Simulation summary

We ran DFT-PBEsol on trigonal AgInAsCl (P3m1) (+2% biaxial strain parallel to (0001)) and found that its lowest Γ-point phonon frequency excluding acoustic modes (imaginary reported as negative) is 23.52 cm-1.